clean (110) surface of tungsten, reaction [C8H20NSi]* + HfCl4 → Cl* + [C8H20NSi]HfCl3* at a full inhibitor layer of butyl(dimethylamino)dimethylsilane (bound by SiMe2(nBu)(NMe2) → SiC8H20N* + ½ H2; 2.0 per nm²), at a gas pressure of 10 Pa, in a 1.48 nm² simulation cell
functional: transition-state theory on r2SCAN+rVV10
remark: not checked against measurements; from a constrained structure, not a true saddle; the product can fall back, so it assumes a further step that takes 1 s; with estimated vibrations
log10 of the net rate per site in s⁻¹ at 150 °C, for this reaction in the absence of competing ones: -19.4
log10 of the net rate per site in s⁻¹ at 250 °C, for this reaction in the absence of competing ones: -18.4
log10 of the net rate per site in s⁻¹ at 350 °C, for this reaction in the absence of competing ones: -17.7

methylated a-SiO2 representing SiOCH, with surface densities of 2.8 nm⁻² for Si-CH3 and 1.4 nm⁻² for OH, reaction C2H3O2* + H2O → AcOH + OH* at a full inhibitor layer of acetic acid (bound by AcOH + OH* → C2H3O2* + H2O; 0.7 per nm²), at a gas pressure of 10 Pa, in a 1.45 nm² simulation cell
functional: transition-state theory on ωB97M-V//r2SCAN+rVV10
remark: r2SCAN+rVV10 missed its lab check on layers' densities and losses; one patch of a glass that a learned potential made; the slab may have a lower form
log10 of the net rate per site in s⁻¹ at 150 °C, for this reaction in the absence of competing ones: -1.9
log10 of the net rate per site in s⁻¹ at 250 °C, for this reaction in the absence of competing ones: -1.6
log10 of the net rate per site in s⁻¹ at 350 °C, for this reaction in the absence of competing ones: -1.4
log10 of the net rate per site in s⁻¹ at 450 °C, for this reaction in the absence of competing ones: -1.3

5-atom platinum cluster on the bare (0001) face of β-Si3N4, best structure from the search, no reaction with the substrate
functional: DFT (PBEsol)
remark: the same calculation in r2SCAN+rVV10 missed its lab check; the surface is metastable, as it has a lower form
cluster binding energy per atom vs. separated adatoms on the surface (positive = bound): -0.12 eV
detachment energy of one atom to an isolated adatom: -0.30 eV
ΔE per atom relative to bulk metal: 0.45 eV
energy cost of dividing into two surface-bound clusters with 3 and 2 atoms: -0.95 eV

fluorinated anatase TiO2(001), with 4.7 terminal F per nm², surface O atom (bonded to 3 Ti; 3.4 Å below the surface's top heavy atom; one of 6 alike)
functional: HSE06 ΔSCF on r2SCAN+rVV10 geometries
remark: its lab check passed, but had no case like this; the real surface's full reconstruction is left out
O 1s BE (vs. E_vac, one-point calibration to experiment): 536.69 eV

adsorbed NH3 + adsorbed F → adsorbed NH2 + adsorbed HF on Al-terminated Al3Ta(110)
functional: optB88-vdW//rev-vdW-DF2
remark: the same calculation in rev-vdW-DF2 missed its lab check; a lower minimum lies just before the saddle
reaction barrier referenced to the separately adsorbed reactants: 1.44 eV

reaction CH3OH* → CH3* + OH* on Ru(0001) precovered with 1.9 (EtCp) per nm², 1.59 nm² surface supercell
functional: harmonic transition-state theory on rev-vdW-DF2
remark: this method missed its lab check on clean surfaces' barriers; a structure isn't fully relaxed
log10 of the forward rate constant in s⁻¹ at 200 °C: -1.2
log10 of the forward rate constant in s⁻¹ at 300 °C: 1.4
log10 of the forward rate constant in s⁻¹ at 400 °C: 3.2
log10 of the backward rate constant in site⁻¹ s⁻¹ at 300 °C and unit coverages: -5.6
log10 of the reactive uptake coefficient at 300 °C, excluding site blocking by the layer: -9.5

rearranged form of fluorinated β-Ga2O3(010), with terminal F and bridging F, after replacing 2.2 O per nm² by 2 F each, removal of one surface atom as GaF3(g), 1.37 nm² cell
functional: RPBE//r2SCAN+rVV10
remark: not checked against measurements; a rebuilt layer, which a real surface needn't reach; an upper bound
removal energy of the most easily removed site found, with surface species providing any ligands: 1.49 eV

amorphous InGaZnO4 (a-InGaZnO4), O atom (bonded to 1 Ga and 3 Zn; 2.39 Å from the defect) at interstitial H (charge +1; as a hydroxyl; nearest metals Zn at 2.3 Å, Zn at 2.3 Å, Zn at 2.5 Å, In at 2.6 Å and Ga at 2.9 Å)
functional: DFT (r2SCAN)
remark: such values missed their lab check; a learned potential made the glass
¹⁷O C_Q: -1.50 MHz
electric field gradient asymmetry parameter: 0.24

gas-phase ion-pair formation e⁻ + RuMeF3 → RuF3⁻ + CH3⁺ + e⁻
functional: B2GP-PLYP-D3(BJ)//ωB97X-D3(BJ)
remark: not checked against measurements; a ground state's spin is unsure
reaction threshold energy from thermochemistry at 0 K: 8.81 eV

hydroxylated monoclinic HfO2(-111) surface (2.3 terminal OH/nm², 2.3 bridging OH/nm²), surface Hf atom (bonded to 6 O, and to Xe of the adsorbate; 1.9 Å below the adsorbate-free surface's top heavy atom) beside reacted XeF2 (split into Xe (on Hf) and 2 × F (on Hf)), 0.76 nm⁻² coverage
functional: HSE06 ΔSCF on r2SCAN+rVV10 geometries
remark: its lab check passed, but had no case like this; other products may be lower; less sure for a transition metal in a compound
Hf 4f7/2 CLS relative to the substrate component: 0.07 eV

gas-phase reaction Nb(NtBu)(NEt2)3 + H2O → Nb(NtBu)(NEt2)2(OH) + HNEt2
functional: PBE0-D3(BJ)
remark: not checked against measurements
ΔH_rxn at 298 K: -46.8 kJ mol⁻¹
reaction entropy at 298 K and 1 bar: 42 J/(mol K)

silicon (100)-(2×1) surface with one NH2 group and one hydrogen atom per dimer and the groups lined up on one side of the row, band of the symmetric N-H stretch of NH2 bonded to Si (the lower in wavenumber of 2 such; one mode per cell) at the reacting site after the step N-H* + MoO2Cl2 → N-MoO2Cl* + HCl, 1.2 nm² supercell
functional: DFT (PBEsol)
remark: not checked against measurements; the product may have lower forms
IR intensity per cell from the dynamic dipole normal to the surface: 2.3 km/mol